Simulation summary

r2SCAN predicts that orthorhombic Rh6Zn5Sn (space group Cmmm, no. 65) has a density of electronic states at εF of 0.34 per eV per atom.